V_O–NH complex near the a-Al$_2$O$_3$/β-Ga$_2$O$_3$(-201) interface, 1.1 Å into the amorphous Al2O3 from interface 1 by r2SCAN (remark: one site in one model; one charge is only metastable; the glass itself may hold the carrier; the passivant doesn't stay bonded at the defect; its depth differs with its charge; the same calculation in HSE06 missed its lab check) -> transition level above valence band of β-Ga2O3 (+2/+1) 0.28 eV
C on O's site with added H near the interface of amorphous SiO2 on β-Ga2O3(-201), 3.2 Å into the β-Ga2O3 from interface 1 by HISS (remark: one site in one model; the passivant doesn't stay bonded at the defect; includes a wider rearrangement of the stack; an unsure charge correction; its depth differs with its charge; the same calculation in HSE06 missed its lab check) -> transition level above valence band of β-Ga2O3 (+7/-1) 3.49 eV